Simulation summary

Compound	Space group	Functional	Remark	Result
KSrCdBr5	C2/c, monoclinic	r²SCAN+rVV10	-	energy above hull (E_hull) 81 meV/atom; cohesive energy Ec 3.18 eV per atom; ρ_calc 3.60 g/cc
rock-salt HfC	Fm-3m	DFT-r2SCAN	-	Fermi-level density of states 0.12 per eV per atom
ScCoSi2	Pnma, orthorhombic	DFT-r2SCAN	-	intensity reflection coefficient at 450 nm 51 %; intensity reflection coefficient at 550 nm 55 %; intensity reflection coefficient at 633 nm 54 %; intensity reflection coefficient at 650 nm 54 %
vanadium ditelluride	C2/m, monoclinic	r²SCAN+rVV10	-	rigidity modulus 19.2 GPa; Young's modulus E 48.9 GPa; Poisson's coefficient ν 0.28; ρ_calc 6.55 g/cc; incompressibility K 32.1 GPa; universal elastic anisotropy (AU) 1.5
SrNi4Ge2	I4/mcm, tetragonal	DFT-r2SCAN	-	N_4d(EF) of Sr in states/(eV·Sr atom) 0.29; N_3d(EF) of Ni in states/(eV·Ni atom) 0.66; N_4s(EF) of Ge in states/(eV·Ge atom) 0.048; N_4p(EF) of Ge in states/(eV·Ge atom) 0.38
La6As3TeSe2	C2/m	r²SCAN+rVV10	-	imaginary part of the interband dielectric function at 0.5 eV 7.7; imaginary part of the interband dielectric function at 0.75 eV 2.5; imaginary part of the interband dielectric function at 1 eV 1.0; imaginary part of the interband dielectric function at 1.25 eV 0.56; imaginary part of the interband dielectric function at 1.5 eV 0.42; imaginary part of the interband dielectric function at 2 eV 1.2
BaYCr2O8	C2, monoclinic	r²SCAN+U	-	mean Bader atomic volume of barium 24.7 Å3; mean Bader atomic volume of yttrium 13.1 Å3; mean Bader atomic volume of chromium 7.5 Å3; mean Bader atomic volume of oxygen 18.1 Å3
mooihoekite (Cu9Fe9S16)	-	DFT-HSE06	-	calculated lowest direct bandgap 0.14 eV
C20H30N2O6P2	P-1, triclinic	r²SCAN+rVV10	-	C45 1.8 GPa; C46 0.1 GPa; C56 3.8 GPa
YbGa4	I4/mmm	DFT-r2SCAN	-	N_5d(EF) of Yb in states/(eV·Yb atom) 0.14; N_4f(EF) of Yb in states/(eV·Yb atom) 0.39; N_4s(EF) of Ga in states/(eV·Ga atom) 0.047; N_4p(EF) of Ga in states/(eV·Ga atom) 0.13
UH4C8O6	P-1, triclinic	r²SCAN+rVV10	-	C11 44.4 GPa; C12 20.0 GPa; C13 36.6 GPa; C22 29.8 GPa; C23 35.6 GPa; C33 73.7 GPa
NiPdSn	P2_1/m, monoclinic	DFT-r2SCAN	-	n(Ni 3d) per atom summed over filled states 8.9; occupied Ni 3d band center relative to the Fermi level -1.69 eV; n(Pd 4d) per atom summed over filled states 9.4; occupied Pd 4d band center relative to the Fermi level -3.31 eV; n(Sn 5s) per atom summed over filled states 1.4; occupied Sn 5s band center relative to the Fermi level -8.12 eV
PuICl	P3m1, trigonal	r²SCAN+rVV10	-	plasma frequency ωp 0.85 eV; root-mean-square Fermi velocity 1.04 ×10⁵ m/s; ρλ 82.6 ×10⁻¹⁶ Ω m²; ωp,min 0.17 eV; maximum plasma energy ħω_p 1.04 eV; resistivity–mean free path product along the best axis 56.5 ×10⁻¹⁶ Ω m²
LiBaB3S6	Cc, monoclinic	DFT-r2SCAN	-	C11 57.7 GPa; C12 19.1 GPa; C13 15.1 GPa; C22 55.3 GPa; C23 13.2 GPa; C33 22.0 GPa
YInSi	Cmcm	DFT-r2SCAN	-	intensity reflection coefficient at 450 nm 51 %; intensity reflection coefficient at 550 nm 56 %; intensity reflection coefficient at 633 nm 58 %; intensity reflection coefficient at 650 nm 58 %
SrCu4Si2	I4/mcm, tetragonal	DFT-r2SCAN	-	EFG tensor eigenvalue Vzz for Sr 11.8 ×10²¹ V/m²; asymmetry parameter of the electric field gradient at Sr 0.00; absolute value of the nuclear quadrupole coupling constant of strontium 86.7 MHz; frequency of the uppermost Sr NQR line 14.5 MHz; EFG tensor eigenvalue Vzz for Cu -2.46 ×10²¹ V/m²; asymmetry parameter of the electric field gradient at Cu 0.06
FrSnSe2S	P-1, triclinic	r²SCAN+rVV10	-	energy above hull (E_hull) 0.0 meV/atom; ρ_calc 5.39 g/cc; formation energy E_f calculated with spin–orbit coupling (SOC) -0.822 eV per atom
YAg3Se3	P-31m, trigonal	r²SCAN shifted to the HSE06 gap	-	static refractive index n(0) 2.81; ε∞ 7.89; index of refraction at 589 nm 3.16; long-wavelength Δn 0.148; refractive-index anisotropy at 589 nm 0.325; direct-transition absorption onset at α = 1 × 10⁴ cm⁻¹ 1.63 eV
SnSe2	Fd-3m	r²SCAN+rVV10	-	splitting of the top two valence bands 0.11 eV
WMnCo	Imma, orthorhombic	DFT-r2SCAN	-	plasma frequency ωp 3.44 eV; root-mean-square Fermi velocity 3.14 ×10⁵ m/s; ρλ 14.0 ×10⁻¹⁶ Ω m²; ωp,min 3.36 eV; maximum plasma energy ħω_p 3.49 eV; resistivity–mean free path product along the best axis 13.7 ×10⁻¹⁶ Ω m²
LaZn3Ga2	C2/m	DFT-r2SCAN	-	EFG tensor eigenvalue Vzz for La 2.15 ×10²¹ V/m²; asymmetry parameter of the electric field gradient at La 0.22; absolute value of the nuclear quadrupole coupling constant of lanthanum 10.7 MHz; frequency of the uppermost La NQR line 2.29 MHz
K2Ge3Te5	C2/m	r²SCAN+rVV10	-	density of states effective mass for electrons 0.62 mₑ; effective density of states in the conduction band at 300 K 1.2e+19 cm^-3; energy separation between the two lowest conduction bands 1.03 eV; effective hole mass 0.69 mₑ; valence band DOS mass 2.2 mₑ; valence band effective density of states Nv at 300 K 8.4e+19 cm^-3
CdFe2I8	C2/m, monoclinic	r²SCAN+U+rVV10	-	electron m* (∥ b) 2.1 mₑ; me* at 24° from [10−1] 9.6 mₑ; me* at 16° from [101] 10 mₑ
Ca2AuGa3Al4	P-4m2, tetragonal	DFT-r2SCAN	metallic, and in good metals electrons carry most of the heat	bulk modulus divided by modulus of rigidity 1.99; longitudinal sound velocity 4.84 km/s; transverse speed of sound 2.65 km/s; mean sound velocity vm 2.96 km/s; characteristic Debye temperature Θ 325 K; minimum phonon thermal conductivity 0.77 W m-1 K-1